Simulation summary

When O interstitial near the amorphous Al2O3/amorphous InGa3Zn2O8 interface (amorphous InGa3Zn2O8 layer, 6.9 Å away from interface 2, bonded to 2 oxygen when the charge is +2, and to 1 gallium and 2 indium when it is -2) is calculated with HSE06 (remark: one site in one model; shallow levels aren't counted; includes a wider rearrangement of the stack; the defect moves or rebonds away from this site; its depth differs with its charge), the stable defect charge at EF − EV = 0, with EV that of a-InGa3Zn2O8 is 2 e and the stable charge q with the Fermi energy at the amorphous InGa3Zn2O8 conduction-band edge is -2 e.

We ran r²SCAN on interstitial O near the interface of amorphous HfO2 on amorphous InGa3Zn2O8 (4.1 Å into the amorphous HfO2 from interface 2, bonded to 2 Hf + 1 O at charge 0, bonded to 5 Hf at charge -2) (remark: one site in one model; shallow levels aren't counted; its depth differs with its charge) and found that its stable defect charge at EF − EV = 0, with EV that of a-InGa3Zn2O8 is 0.00 e and its stable charge q with the Fermi energy at the amorphous InGa3Zn2O8 conduction-band edge is -2 e.